r²SCAN+D3(BJ) run on trigonal Te, substitutional Sb (Sb_Te), 3.7% Sb finished: cell parameter a = 4.533 angstrom, unit cell dimension c = 5.938 angstrom, average distance from the dopant site to its 2 nearest neighbors = 2.896 angstrom, change in cell volume per atom = 2.725 %
PBE+D3(BJ) run on BiSbTe3 (space group R3m) finished: cell parameter a = 4.330 angstrom, unit cell dimension c = 29.91 angstrom, D_calc = 7.321 g/cc, ⟨dNN⟩ = 3.063 angstrom, mean layer spacing = 9.969 angstrom
r²SCAN run on rhombohedral NaCrSe2 (space group R-3m, #166), Se-site Sb (Sb_Se), 1 in 14 finished: cell parameter a = 3.763 angstrom, unit cell dimension c = 20.64 angstrom, average distance from the dopant site to its 3 nearest neighbors = 2.709 angstrom, change in cell volume per atom = 1.857 %
GGA-PBE run on monoclinic Ni3In2Bi2 (space group C2/m, #12) finished: cell parameter a = 12.59 angstrom, b-axis length = 4.249 angstrom, unit cell dimension c = 5.470 angstrom, D_calc = 9.812 g/cc, ⟨dNN⟩ = 2.708 angstrom, β (conventional cell) = 107.7 degrees
GGA-PBEsol run on tetragonal SiO2 (space group I4_1/amd, #141), Si-site B (B_Si), 1 in 10 finished: cell parameter a = 3.553 angstrom, unit cell dimension c = 8.252 angstrom, average distance from the dopant site to its 6 nearest neighbors = 1.813 angstrom, change in cell volume per atom = -0.818 %
GGA-PBE run on cubic V6FeNi (space group Pm-3, #200), Fe-site Mn (Mn_Fe), 1 in 4 finished: cell parameter a = 4.660 angstrom, average distance from the dopant site to its 12 nearest neighbors = 2.599 angstrom, change in cell volume per atom = 0.178 %
GGA-PBEsol run on trigonal Cu2GaAlO4 (space group P-3m1, #164), Al-site Hg (Hg_Al), 1 in 4 finished: cell parameter a = 3.000 angstrom, unit cell dimension c = 11.36 angstrom, average distance from the dopant site to its 6 nearest neighbors = 2.213 angstrom, change in cell volume per atom = 6.134 %
GGA-PBEsol run on cubic MnS (space group Fm-3m, #225), Mn-site Cd (Cd_Mn), 1 in 16 (remark: not the ground state) finished: cell parameter a = 4.999 angstrom, average distance from the dopant site to its 6 nearest neighbors = 2.595 angstrom, change in cell volume per atom = 3.063 %
GGA-PBEsol run on hexagonal Sc2O2S (space group P6_3/mmc, #194), Sc-site Ti (Ti_Sc), 25% Ti finished: cell parameter a = 3.483 angstrom, unit cell dimension c = 12.31 angstrom, average distance from the dopant site to its 4 nearest neighbors = 2.062 angstrom, change in cell volume per atom = -2.633 %
DFT-LDA run on α-quartz GeO2 (space group P3121) finished: cell parameter a = 4.889 angstrom, unit cell dimension c = 5.627 angstrom, D_calc = 4.475 g/cc; vs measured: a = 4.97, c = 5.65 Å (low-quartz structure, hexagonal), density 4.228 g/cm³ (hexagonal, α-quartz type)
GGA-PBEsol run on SiGe3O8 (space group C2) finished: cell parameter a = 7.037 angstrom, b-axis length = 7.028 angstrom, unit cell dimension c = 7.094 angstrom, β (conventional cell) = 90.03 degrees
GGA-PBEsol run on monoclinic Ga2AlN3 (space group Cm, #8) finished: cell parameter a = 16.40 angstrom, b-axis length = 3.158 angstrom, unit cell dimension c = 5.126 angstrom, β (conventional cell) = 90.03 degrees